According to PBEsol, a neutral Ga vacancy defect (Vac_Ga) (site 5 of 6) in Ga8 N7 P1 (Cm) (32-atom cell) (remark: doubtful: the moment doesn't fit the electron count, so bands are partly filled on this k-mesh) has a net spin moment of the cell of 1.416 μB and a largest spin moment on one atom of 0.409 μB.
According to optB86b-vdW, Ti substituting for Bi (Ti_Bi) in Bi2 Ge1 Te4 (R-3m) (1 in 8) has a net spin moment of the cell of 1 μB and a largest spin moment on one atom of 0.860 μB.
According to LDA, a neutral Mg vacancy defect (Vac_Mg) in Cd2 Hg1 Mg1 S4 (P3m1) (32-atom cell) (remark: doubtful: the moment doesn't fit the electron count, so bands are partly filled on this k-mesh) has a net spin moment of the cell of 1.434 μB and a largest spin moment on one atom of 0.291 μB.
According to HISS, Cr substituting for vanadium (Cr_V) in O4 Ti1 V1 (Pca2_1) (25% Cr) has a net spin moment of the cell of 5 μB and a largest spin moment on one atom of 2.575 μB.
At the PBEsol+U level, a neutral Ti vacancy (6-fold site) in HfTi2VO8 (Cm) (36-atom cell) shows a net spin moment of the cell of 1 μB and a largest spin moment on one atom of 0.801 μB.
At the PBEsol level, a neutral P vacancy defect (Vac_P) (site 1 of 2) in As1 B3 P2 (P3m1) (24-atom cell) (remark: doubtful: the cell, or its vacuum, may be too small for this result) shows a net spin moment of the cell of 1 μB and a largest spin moment on one atom of 0.128 μB.
According to r2SCAN, Re substituting for Ta (Re_Ta) in Co2 Ta1 (Fd-3m) (1 in 8) (remark: doubtful) has a net spin moment of the cell of 21.6 μB.
According to ωB97X, Se substituting for I in PtBr2I2 (Cmmm) (1 in 10) has a net spin moment of the cell of 1 μB and a largest spin moment on one atom of 0.589 μB.